Simulation summary

HSE06 predicts that Nb3Cu [Pm-3n] has a DOS within ~0.2 eV of E_F of 0.968 states/eV per atom.

LDA predicts that AgMgBO3 [P-1] has a cell volume per atom of 10.6 Å³/atom.

MS2 predicts that Ga7N3As4 [R3] (remark: doubtful: it includes the strain energy of another functional's geometry) has a heat of formation of -0.25 eV per atom.

r2SCAN predicts that ZnAlPSe [R3m] (+2.4% (0001) biaxial strain) has an energy relative to the unstrained structure of 12.39 meV per atom and an average in-plane normal stress (+ tensile, − compressive) of 3.756 GPa.

MACE-MPA-0 (machine-learned potential) gives Hf2Zr2O [P4/mmm] a G_VRH of 58.55 GPa, a polycrystalline Young's modulus (Hill) of 152.7 GPa, an elastic stiffness coefficient c11 of 168.3 GPa, an elastic stiffness coefficient c12 of 94.49 GPa, an elastic stiffness coefficient c13 of 111.8 GPa and an elastic stiffness coefficient c33 of 208.0 GPa.

PBEsol predicts that Nb6WAl [Cmmm] has a cell volume per atom of 17.0 Å³/atom.

rVV10 predicts that Pt5S3Se5Te2 [P3m1] (-3% (0001) biaxial strain) has a cell volume per atom of 21.8 Å³/atom.

r2SCAN gives BaCdOSe [P6_3mc] (+1.5% (0001) biaxial strain) a cell volume per atom of 25.8 Å³/atom.

PBEsol gives Pd2Au2Al [I4/mmm] (remark: without LO-TO splitting) a highest-frequency Γ mode without LO–TO splitting of 326 cm⁻¹.

TASK predicts that GeSb2Se4 [R-3m] has a hole effective mass (harmonic mean over directions) of 0.191 m0.

SevenNet-0 (machine-learned potential) gives W2CoIr3 [R-3m] (remark: not the ground state) a heat of formation of -0.07 eV per atom.

SG4 predicts that Zr5Mo [C2/m] (+2.4% (001) biaxial strain) has a DOS within ~0.2 eV of E_F of 1.410 states/eV per atom.

PBE0-1/3 gives ScAl3N4 [R3m] a calculated min. direct gap of 5.870 eV.

WC predicts that Ba3MgCd2O6 [C2] has a CBM effective mass of 0.41 m0.

r2SCAN gives LaZr2Ir2 [I4/mmm] (under 1 GPa pressure) a calculated E_g of 0.00 eV.

PBEsol gives Zn7STe6 [R-3m] a heat of formation of -0.19 eV per atom.